Computed values

- Cu self-diffusion along the Σ13 (510)[001] symmetric tilt grain boundary in fcc Cu: RPBE (remark: the same calculation in r2SCAN missed its lab check) migration barrier of the Cu vacancy (along [001]) 0.27 eV, migration barrier of the Cu vacancy (along [1-50]) 1.03 eV, migration barrier of the Cu self-interstitial (along [001]) 0.17 eV